DFT results

compound	space group	system	functional	remark	result
beta-Si$_{3}$N$_{4}$	P6$_{3}$/m, No. 176	H–H defect pair (H$_{\mathrm{i}}$–H$_{\mathrm{i}}$), q = -1, S = 1/2, approximate Cs symmetry	DD-PBE0 on HSE06 geometries	this charge is never the stable one	summed spin population Σρ(H) 0.00 electrons; summed spin population Σρ(N) 0.36 electrons; summed spin population Σρ(Si) 0.64 electrons
diamond cubic Si	Fd-3m	Sn on Si's site next to interstitial H, charge 0, spin 1/2, about C3v symmetry	DD-PBE0 on HSE06 geometries	this charge is never the stable one; sensitive to the k-mesh	summed spin population Σρ(H) 0.06 electrons; summed spin population Σρ(Si) 0.69 electrons; summed spin population Σρ(Sn) 0.24 electrons